DFT results

When an O atom (bonded to 2 Ga and 1 Zn; 2.77 Å from the defect) at an O vacancy holding one H (charge -1; as H on metal; the missing O was bonded to 1 Ga and 2 Zn; nearest metals Zn at 1.9 Å, Ga at 2.0 Å, Zn at 2.1 Å, Ga at 2.6 Å and Zn at 2.9 Å) in InGaZnO4 in the amorphous state is calculated with LAK on r2SCAN geometries (remark: such values missed their lab check; a learned potential made the glass; metals trap two of the electrons, and in HSE06 such forms are almost never as stable as charge +1; includes a lasting rearrangement of the glass), the ¹⁷O quadrupole coupling constant (C_Q) is 4.94 MHz.